Simulation summary

compound & theory & shortest distance across the interface [Å] & interface dipole potential step ΔV [eV] \\
\hline
Cmcm Nb2B3(010) on R-3m NaYS2(0001) & r2SCAN+rVV10 & 2.63 & 3.41 \\